Computed values

We ran PBEsol on HSE06 geometries on the N_O-Ti_Zr complex in baddeleyite (zirconia) (charge +2, spin 1/2, on the O site with 3 Zr at a mean 2.09 Å, about C1 symmetry, nucleus: Zr with 7 O at 2.07 to 2.28 Å, 3.12 Å from the atom with the most spin) (remark: hardly checked against measurements for such a metal; the isotropic part lacks core polarization) and found that its ⁹¹Zr anisotropic hyperfine coupling constant b (A∥ = a + 2b) is -2.40 MHz.

When the W_Hf-V_O complex in ordered Hf0.5Zr0.5O2 (space group Pc, monoclinic) (polar orthorhombic phase, Hf and Zr in alternate (001) planes, charge -1, spin 1/2, on the O site with 1 Hf and 2 Zr at a mean 2.11 Å, about C1 symmetry, nucleus: Zr with 7 O at 2.03 to 2.32 Å, 3.44 Å from the atom with the most spin) is calculated with DD-PBE0 on HSE06 geometries (remark: hardly checked against measurements for such a metal; this charge is never the stable one; the ground state is unsure; the isotropic part lacks core polarization), the ⁹¹Zr anisotropic hyperfine coupling constant b (A∥ = a + 2b) is 0.37 MHz.